With PBEsol on HSE06 geometries, we obtain for the Li–C complex (Li_i–C_O) in monoclinic HfO2 (charge 0, spin 1/2, on the O site with 4 Hf at a mean 2.20 Å, about C1 symmetry, nucleus: O with 4 Hf at 2.16 to 2.28 Å, 2.64 Å from the atom with the most spin) (remark: the sign means little, as η is near 1) an oxygen-17 quadrupole coupling constant (QCC) of 0.38 MHz.